DFT results

Calculations on TiPtPd2Si4 [Pm] with DFT-PBEsol yield a shortest bond length from Si to its first coordination sphere of 2.420 Å and a longest center-to-vertex distance in the Si coordination polyhedron of 2.714 Å.